Computed values

| formula | symmetry | case | theory | remark | ⁹¹Zr nuclear quadrupole coupling constant (NQCC) [MHz] | atomic spin population (Voronoi partitioning) [electrons] |
|---|---|---|---|---|---|---|
| monoclinic ZrO2 | P21/c | Sr on Zr's site, charge -1, spin 1/2, about C1 symmetry, nucleus: Zr with 7 O at 1.98 to 2.34 Å, 2.11 Å from the atom with the most spin | r2SCAN on HSE06 geometries | this charge is never the stable one | -42.1 | -0.013 |